Compound; Space group; System; Method; Remark; Result
iron cobalt aluminum silicide FeCo5Al3Si3; Imm2; -; DFT-LDA; doubtful: it includes the strain energy of another functional's geometry; E_form -0.6 eV/atom
lead germanide PbGe; P6_3mc; fixed SnGe cell; r2SCAN meta-GGA; -; electronic density of states near the Fermi level (within about 0.2 eV) 0.063 states/eV per atom